Computed values

Ba2BiCu4O8 (Cmmm)
functional: r2SCAN+U
absolute value of the nuclear quadrupole coupling constant of bismuth: 49.2 MHz
max. NQR freq. (Bi): 8.11 MHz

TaCrAlC (P6_3mc, #186)
functional: r2SCAN meta-GGA
absolute value of the nuclear quadrupole coupling constant of chromium: 6.20 MHz
max. NQR freq. (Cr): 3.11 MHz
electric field gradient Vzz at Al: -3.78 ×10²¹ V/m²
aluminum electric field gradient (EFG) asymmetry parameter: 0.03
absolute value of the nuclear quadrupole coupling constant of aluminum: 13.4 MHz
max. NQR freq. (Al): 4.02 MHz

NH4MoO3(IO3) (Pna2_1, #33)
functional: r2SCAN+U
absolute value of the nuclear quadrupole coupling constant of molybdenum: 4.28 MHz
max. NQR freq. (Mo): 1.23 MHz
electric field gradient Vzz at I: -54.1 ×10²¹ V/m²
iodine electric field gradient (EFG) asymmetry parameter: 0.08
absolute value of the nuclear quadrupole coupling constant of iodine: 901 MHz
max. NQR freq. (I): 270 MHz

Sc4CoNi2Zn (R-3m)
functional: r2SCAN meta-GGA
absolute value of the nuclear quadrupole coupling constant of nickel: 0.400 MHz
max. NQR freq. (Ni): 0.200 MHz
electric field gradient Vzz at Zn: -0.94 ×10²¹ V/m²
zinc electric field gradient (EFG) asymmetry parameter: 0.00
absolute value of the nuclear quadrupole coupling constant of zinc: 2.76 MHz
max. NQR freq. (Zn): 0.828 MHz

La2RuRhB2N2 (P-4m2, #115)
functional: r2SCAN meta-GGA
absolute value of the nuclear quadrupole coupling constant of boron: 1.42 MHz
max. NQR freq. (B): 0.717 MHz
electric field gradient Vzz at N: -0.84 ×10²¹ V/m²
nitrogen electric field gradient (EFG) asymmetry parameter: 0.32
absolute value of the nuclear quadrupole coupling constant of nitrogen: 0.416 MHz
max. NQR freq. (N): 0.345 MHz

Cs2OsO2Cl4 (I4/mmm)
functional: r2SCAN+rVV10
absolute value of the nuclear quadrupole coupling constant of oxygen: 5.41 MHz
max. NQR freq. (O): 1.62 MHz
electric field gradient Vzz at Cl: 20.9 ×10²¹ V/m²
chlorine electric field gradient (EFG) asymmetry parameter: 0.12
absolute value of the nuclear quadrupole coupling constant of chlorine: 41.2 MHz
max. NQR freq. (Cl): 20.7 MHz

HfTa2Al2 (P4/mbm)
functional: r2SCAN meta-GGA
absolute value of the nuclear quadrupole coupling constant of tantalum: 1143 MHz
max. NQR freq. (Ta): 245 MHz
electric field gradient Vzz at Al: 0.77 ×10²¹ V/m²
aluminum electric field gradient (EFG) asymmetry parameter: 0.13
absolute value of the nuclear quadrupole coupling constant of aluminum: 2.73 MHz
max. NQR freq. (Al): 0.815 MHz

Ti2Ir2Cu2GaAl (P-4m2, #115)
functional: r2SCAN meta-GGA
absolute value of the nuclear quadrupole coupling constant of gallium: 1.11 MHz
max. NQR freq. (Ga): 0.557 MHz
electric field gradient Vzz at Al: 0.01 ×10²¹ V/m²

LaIrSbO (P4/nmm)
functional: r2SCAN meta-GGA
absolute value of the nuclear quadrupole coupling constant of antimony: 137 MHz
max. NQR freq. (Sb): 41.0 MHz
electric field gradient Vzz at O: 0.65 ×10²¹ V/m²
oxygen electric field gradient (EFG) asymmetry parameter: 0.00
absolute value of the nuclear quadrupole coupling constant of oxygen: 0.404 MHz
max. NQR freq. (O): 0.121 MHz

LiSr3SbO6 (R-3c)
functional: r2SCAN meta-GGA
absolute value of the nuclear quadrupole coupling constant of strontium: 32.3 MHz
max. NQR freq. (Sr): 5.17 MHz
electric field gradient Vzz at Sb: -0.49 ×10²¹ V/m²
antimony electric field gradient (EFG) asymmetry parameter: 0.00
absolute value of the nuclear quadrupole coupling constant of antimony: 6.42 MHz
max. NQR freq. (Sb): 1.93 MHz

MgMnTe4 (P2_1/c, #14)
functional: r2SCAN+rVV10
absolute value of the nuclear quadrupole coupling constant of manganese: 5.67 MHz
max. NQR freq. (Mn): 1.70 MHz

Sc2MoB6 (P6/mmm)
functional: r2SCAN meta-GGA
absolute value of the nuclear quadrupole coupling constant of molybdenum: 4.73 MHz
max. NQR freq. (Mo): 1.42 MHz
electric field gradient Vzz at B: -0.55 ×10²¹ V/m²
boron electric field gradient (EFG) asymmetry parameter: 0.74
absolute value of the nuclear quadrupole coupling constant of boron: 0.536 MHz
max. NQR freq. (B): 0.291 MHz

Ba4GeSb (C2/c)
functional: r2SCAN meta-GGA
absolute value of the nuclear quadrupole coupling constant of antimony: 81.0 MHz
max. NQR freq. (Sb): 23.0 MHz

Ti6Ga2N (I4/mmm, #139)
functional: r2SCAN meta-GGA
absolute value of the nuclear quadrupole coupling constant of nitrogen: 0.051 MHz
max. NQR freq. (N): 0.038 MHz

C26H32N10NiS2 (P-1, #2)
functional: r2SCAN+rVV10
absolute value of the nuclear quadrupole coupling constant of sulfur: 35.7 MHz
max. NQR freq. (S): 17.9 MHz

MgNiIr (Imma)
functional: r2SCAN meta-GGA
absolute value of the nuclear quadrupole coupling constant of nickel: 6.51 MHz
max. NQR freq. (Ni): 3.36 MHz

BiWSbO6 (C2)
functional: r2SCAN meta-GGA
absolute value of the nuclear quadrupole coupling constant of antimony: 546 MHz
max. NQR freq. (Sb): 160 MHz

Zr2NbIr (P4/mmm, #123)
functional: r2SCAN meta-GGA
absolute value of the nuclear quadrupole coupling constant of niobium: 30.6 MHz
max. NQR freq. (Nb): 5.10 MHz

CaBO2(OH) (P2_1/c, #14)
functional: r2SCAN meta-GGA
absolute value of the nuclear quadrupole coupling constant of hydrogen: 0.161 MHz
max. NQR freq. (H): 0.126 MHz
electric field gradient Vzz at B: 2.66 ×10²¹ V/m²
boron electric field gradient (EFG) asymmetry parameter: 0.35
absolute value of the nuclear quadrupole coupling constant of boron: 2.61 MHz
max. NQR freq. (B): 1.33 MHz

Cs4InSbBr12 (P4/mmm, #123)
functional: r2SCAN+rVV10
absolute value of the nuclear quadrupole coupling constant of indium: 45.0 MHz
max. NQR freq. (In): 7.49 MHz
electric field gradient Vzz at Sb: -1.36 ×10²¹ V/m²
antimony electric field gradient (EFG) asymmetry parameter: 0.00
absolute value of the nuclear quadrupole coupling constant of antimony: 17.8 MHz
max. NQR freq. (Sb): 5.35 MHz

ZrPt5As (P4/mmm, #123)
functional: r2SCAN meta-GGA
absolute value of the nuclear quadrupole coupling constant of arsenic: 31.5 MHz
max. NQR freq. (As): 15.7 MHz

Li6U2ZrN6 (P-31m, #162)
functional: r2SCAN meta-GGA
absolute value of the nuclear quadrupole coupling constant of zirconium: 16.0 MHz
max. NQR freq. (Zr): 4.79 MHz
electric field gradient Vzz at N: 1.07 ×10²¹ V/m²
nitrogen electric field gradient (EFG) asymmetry parameter: 0.86
absolute value of the nuclear quadrupole coupling constant of nitrogen: 0.531 MHz
max. NQR freq. (N): 0.513 MHz

CaPt2Ge (Cmcm, #63)
functional: r2SCAN meta-GGA
absolute value of the nuclear quadrupole coupling constant of germanium: 18.5 MHz
max. NQR freq. (Ge): 3.05 MHz

Rb2Li2PuSe4 (C2/m, #12)
functional: r2SCAN+rVV10
absolute value of the nuclear quadrupole coupling constant of lithium: 0.050 MHz
max. NQR freq. (Li): 0.025 MHz

Ag3ReBr2Cl6 (C2/m, #12)
functional: r2SCAN+rVV10
absolute value of the nuclear quadrupole coupling constant of bromine: 183 MHz
max. NQR freq. (Br): 98.1 MHz

Sr2CuO4 (I4/mmm, #139)
functional: r2SCAN meta-GGA
absolute value of the nuclear quadrupole coupling constant of copper: 15.7 MHz
max. NQR freq. (Cu): 7.84 MHz

BaPt2Zn2 (I4/mmm, #139)
functional: r2SCAN meta-GGA
absolute value of the nuclear quadrupole coupling constant of zinc: 6.55 MHz
max. NQR freq. (Zn): 1.96 MHz

Mg2AuInSe4 (I-42m, #121)
functional: r2SCAN+rVV10
absolute value of the nuclear quadrupole coupling constant of indium: 30.7 MHz
max. NQR freq. (In): 5.11 MHz
electric field gradient Vzz at Se: 14.8 ×10²¹ V/m²
selenium electric field gradient (EFG) asymmetry parameter: 0.57

BaMg2Zn2Ge2 (R-3m, #166)
functional: r2SCAN meta-GGA
absolute value of the nuclear quadrupole coupling constant of magnesium: 0.541 MHz
max. NQR freq. (Mg): 0.162 MHz
electric field gradient Vzz at Zn: -1.06 ×10²¹ V/m²
zinc electric field gradient (EFG) asymmetry parameter: 0.00
absolute value of the nuclear quadrupole coupling constant of zinc: 3.13 MHz
max. NQR freq. (Zn): 0.940 MHz

BiRuO4 (Cmcm, #63)
functional: r2SCAN meta-GGA
absolute value of the nuclear quadrupole coupling constant of ruthenium: 24.5 MHz
max. NQR freq. (Ru): 7.24 MHz

RbScSe4 (P4/nbm, #125)
functional: r2SCAN+rVV10
absolute value of the nuclear quadrupole coupling constant of scandium: 6.53 MHz
max. NQR freq. (Sc): 1.40 MHz
electric field gradient Vzz at Se: 52.2 ×10²¹ V/m²
selenium electric field gradient (EFG) asymmetry parameter: 0.18

NbCrSi (P-62m, #189)
functional: r2SCAN meta-GGA
absolute value of the nuclear quadrupole coupling constant of chromium: 6.33 MHz
max. NQR freq. (Cr): 3.19 MHz